a-Si$_3$N$_4$ (NH$_2$ areal density = 4.3 nm⁻², NH areal density = 4.3 nm⁻²), etch step (*N)2SiF2 + HF(g) + HF(g) → (*N)SiF3 + *NH + HF(g) (HF breaking the Si-N back bond, with a second HF as the proton's relay; once the site has reacted with 1 HF), site: Si, initial bonds: F 1.59 Å, F 1.61 Å, N 1.73 Å, N 1.75 Å, bond broken: 1.73 Å, cell area: 1.16 nm² by r2SCAN+rVV10 (remark: one patch of a glass that a learned potential made; one site of one small amorphous model; the surface is metastable, as it has a lower form) -> change in zero-point energy from the separated reactants to the transition state 0.15 eV
gas-phase dissociative electron attachment e⁻ + Pd(NH2)(hfac) → Pd(hfac) + NH2⁻, hfac: hexafluoroacetylacetonato by B2GP-PLYP-D3(BJ)//ωB97X-D3(BJ) (remark: not checked against measurements) -> thermodynamic energy threshold E$_{thr}$ at 0 K 1.44 eV
the gas-phase ligand exchange PtH2(CH3)Cp + AlH3 → PtH3Cp + AlH2(CH3) by r2SCAN-D4//ωB97X-D3(BJ) (remark: not checked against measurements; one step's saddle wasn't found in DFT) -> H(TS) − ΣH(isolated starting reactants) at 298 K for step 1 of 2 on the singlet path 15.3 kJ/mol
the reaction MoO2F2* → MoO2F* + F* on Mo(110) precovered with 10.7 CO per nm², 1.12 nm² cell by harmonic transition-state theory on rev-vdW-DF2 (remark: this method missed its lab check on clean surfaces' barriers; the barrier may be too high, as the path starts above the reactants' lowest state; the layer rearranges into a higher form than its reference, and a lower one may exist; any barrier to entering the layer is left out; may be too fast, as any rise to the separated fragments isn't counted) -> log10 of the reactive sticking probability at 300 °C, assuming no blocking by the layer 0.0
hydroxylated (-111) face of monoclinic-phase ZrO$_2$ bearing 4.5 bridging OH groups per square nanometer, surface Zr atom (bonded to 6 O, and to Cl of the adsorbate; 1.5 Å below the adsorbate-free surface's top heavy atom) beside intact adsorbed SiH2Cl2, adsorbed at an areal density of 0.75/nm² by r2SCAN+rVV10 (remark: at best metastable, as a reacted form is lower; a bond of the surface opens) -> shortest Zr-O bond distance 2.04 Å, d$_{max}$(Zr–O) 2.32 Å, substrate–adsorbate bond distance d(Zr–Cl) 2.83 Å
amorphous form of In$_2$O$_3$, O atom (bonded to 3 In at 2.09 to 2.18 Å), pristine, quenched model 5 by r2SCAN with semicore states (remark: such values missed their lab check; a learned potential made the glass) -> nuclear quadrupole coupling constant C_Q of ¹⁷O 3.79 MHz
copper (#225), randomly distributed Sb_Cu substitutional defects, c = 12.0/100 per lattice site, no phonons, direction-averaged by LDA + Kubo-Greenwood on PBEsol geometries (remark: the lattice partly rebuilt itself on relaxing; a cell changed shape, which a film might not allow) -> residual resistivity ρ$_0$ 43.1 μΩ cm, ρ$_{res}$/c (c = defect concentration) 3.6 μΩ cm per % of sites
beta-gallium oxide, H-Li pair (H$_\text{i}$–Li$_\text{Ga}$), at the Ga site with 4 O neighbors (average distance 1.84 Å), spin moment 2 μB in the +1 charge state and 1 μB in the 0 charge state by HISS (remark: the host also self-traps holes; such values missed their lab check) -> vertical emission energy for radiative capture of a hole by the defect in charge state 0 0.28 eV, vertical optical ionization energy, hole to the valence band, initial charge state +1 3.16 eV
unpassivated NiO(100) surface, etch step NF3(g) → F (on 1 Ni) + NF2 (on 1 Ni) (NF3 breaking its N-F bond), cell area 1.38 nm² by r2SCAN+rVV10 (remark: no Hubbard U) -> difference in zero-point energy between the transition state and the adsorbed state (TS minus adsorbed) -0.05 eV, zero-point vibrational energy correction to the TS energy, with separated reactants as the zero of energy -0.02 eV, ZPE correction to the adsorption energy before reaction 0.03 eV, ΔZPE of reaction (separated reactants → product) -0.02 eV
HfF$_4$ in amorphous form, reaction Hf* + 4 F* + 4 SiH4(g) → Hf vacancy + HfH4(g) + 4 SiH3F(g) at a top Hf atom (originally bonded to 6 F), cell area 1.39 nm² by ωB97M-V//r2SCAN+rVV10 (remark: r2SCAN+rVV10 missed its lab check on which materials etch; one site of one small amorphous model) -> overall reaction energy per removed atom 7.65 eV
the reaction Ir(cod)(Cp)* → Ir(cod)* + (Cp)* on Ir(100), cod: 1,5-cyclooctadiene by RPBE//rev-vdW-DF2 (remark: this method puts whole depositions too far uphill) -> reaction energy relative to isolated adsorbed species, without coadsorbate interactions -3.29 eV
an N vacancy near the interface of Si3N4 on the polar faces of GaN, 2.2 Å into the amorphous Si3N4 from interface 2, the N face, (000-1), of GaN against Si3N4, at a site bonded to 3 Si by DFT-HSE06 (remark: one site in one model; one charge is only metastable; not converged with the cell's size; this method missed its lab check) -> vertical charge transition level above the GaN VBM (charge 0 → +1) 1.97 eV, Franck-Condon relaxation energy in charge state +1 after the vertical transition from 0 1.43 eV, mass-weighted distortion ΔQ (+1/0) 2.9 amu^½ Å
InAl$_3$As$_4$ (#215), Ca on the Al site, atomically ordered alloy, each species in equilibrium with its pure elemental phase by DFT-HSE06 (remark: not checked against measurements) -> E$_{form}$ (E$_F$ at midgap) 0.28 eV, equilibrium charge state for a mid-gap Fermi level -1 e, formation energy in the -1 charge state with the Fermi level at the valence band maximum 1.36 eV
Ti diffusion along the Σ5 (210)[001] symmetric tilt grain boundary in bcc W by DFT-PBEsol (remark: the same calculation in r2SCAN missed its lab check; may depend on the cell's width) -> Ti_W–V_W pair migration barrier along [001] 2.71 eV, migration energy of the Ti interstitial or interstitialcy along [1-20] 2.38 eV
non-crystalline In–Ga–Zn oxide with [In]:[Ga]:[Zn] = 1:3:2, Ga atom (bonded to 4 O; 3.12 Å from the defect) at interstitial H (charge -1; as H on metal; nearest metals In at 1.9 Å, Ga at 1.9 Å, Zn at 2.0 Å, Ga at 3.1 Å and Ga at 3.3 Å) by HSE06 on r2SCAN geometries (remark: such values missed their lab check; a learned potential made the glass; usually not the lowest form at this charge) -> C_Q (e²qQ/h) of ⁷¹Ga 15.6 MHz
surface reaction AlH$_3$F_ads → AlH$_2$F_ads + H_ads on RuAl(110), Al/Ru termination by RPBE//rev-vdW-DF2 (remark: the barrier may be too low, as DFT didn't follow the whole path) -> energy barrier for the surface reaction from the adsorbed initial state 0.08 eV
N diffusion along the coincidence interface of Ru(0001) with N-terminated WC-type TaN(0001), 16:13 coincidence cell, rotation angle 13.9°, TaN strained by 2.2% and 2.2% by DFT-PBEsol (remark: the same calculation in r2SCAN missed its lab check; an idealized interface) -> energy of N in the substitutional position above its ground-state configuration there 0.00 eV
unimolecular decomposition of Zn(SiCl$_3$)Cl(g) to Zn(SiCl$_3$)(g) and Cl(g) by CCSD(T)//ωB97X-D3(BJ) (remark: not checked against measurements) -> bond dissociation energy (BDE) at 0 K 4.55 eV
a shorted capacitor of polar (Pca21) Hf0.5Zr0.5O2 (111) between Rh(111) electrodes, 6 cation planes thick, ordered alloy, fcc Rh strained to fit the film, abrupt single-domain model, polarization counted from cubic fluorite, with 1/2 N added for each outermost cation at its top interface, polarized toward the top interface by HSE06 band edges on the r2SCAN+rVV10 line-up (remark: this method missed its lab check) -> electron Schottky barrier height with polarization pointing away from the interface 2.54 eV, φ$_{Bn}$ at the interface where P points from the film into the electrode 2.77 eV, hole barrier Φ$_h$ at the interface with negative bound polarization charge 3.22 eV, p-type SBH (polarization into the interface) 2.99 eV
Ti$_2$AlN (#194), interstitial Ag atom by optB86b-vdW on r2SCAN geometries (remark: not checked against measurements) -> dissolution energy of Ag, referenced to bulk Ag 2.41 eV
Ru interstitial in a-Y$_2$O$_3$, q = +1, E$_F$ = E$_g$/2 above the VBM, average of the lowest-energy sites of all cells by DD-PBE0 on r2SCAN geometries (remark: not checked against measurements; a learned potential made the glass; the glass settled further in some cells) -> E$_{sol}$ (ref. free Ru atom) -3.18 eV
Ru$_2$Al$_3$ (#139), V_Al–C complex, lowest in energy of the symmetry-distinct Al sites by DFT-r2SCAN (remark: not checked against measurements) -> log10 of the vacancy-to-host-atom ratio at which half of the carbon is trapped at 100 °C -31.6, log10 of the vacancy-to-host-atom ratio at which half of the carbon is trapped at 400 °C -17.7, log10 of the vacancy-to-host-atom ratio at which half of the carbon is trapped at 800 °C -11.3
one Mo atom coadsorbed with 0.25 monolayer of I on Ru(0001) by RPBE (remark: the same calculation in r2SCAN+rVV10 missed its lab check on metal adatoms; the added element's arrangement is assumed) -> E$_{ads}$ (vs. isolated atom, negative = bound) -4.279 eV
adsorbed Ni atom on the Si-terminated NiSi$_2$(111) surface precovered with 5.2 CH$_3$/nm², A = 1.15 nm² by optB88-vdW//rev-vdW-DF2 (remark: the same calculation in rev-vdW-DF2 missed its lab check on clean surfaces) -> ΔE$_{form}$ vs. Ni(s) -0.37 eV, change in adsorbate binding energy from the clean surface (positive = weakened, negative = strengthened) -0.14 eV